Calculated properties

* Hf2InC MAX phase (P63/mmc): PBEsol relative temperature coefficient of the electron-phonon resistivity, d(ln ρ)/dT, at room temperature 0.38 % per K
* Hf2PbC (P63/mmc): PBEsol relative temperature coefficient of the electron-phonon resistivity, d(ln ρ)/dT, at room temperature 0.37 % per K